Task: estimate the r2SCAN+rVV10 result for OCH3 adsorbed on hydroxylated α-Al2O3(0001), with 15.3 bridging OH per nm² (coverage 0.73 per nm², intact) (remark: not checked against measurements).
Answer: electronic adsorption energy ΔE_ads, exothermic negative -0.52 eV